Simulation summary

SevenNet-0+D3(BJ) (machine-learned potential) gives LaSi2TaO8 (I-4m2) a softest optical mode frequency at q = 0 (negative if unstable) of 89.81 cm-1.